[r2SCAN+rVV10] Cl-terminated (-111) surface of monoclinic HfO2 with 9.2 Cl atoms per nm², top Hf atom (originally bonded to 4 O and 3 Cl) carrying 1 NH3, 1.31 nm² cell (remark: includes the strain of a crowded layer): Bader charge on Hf = 2.50 e, total ligand charge from Bader analysis = 0.11 e, outward atomic displacement of Hf = 3.70 Å, minimum Hf-surface bond length = 2.46 Å, number of unbroken bonds between the Hf atom and the surface = 3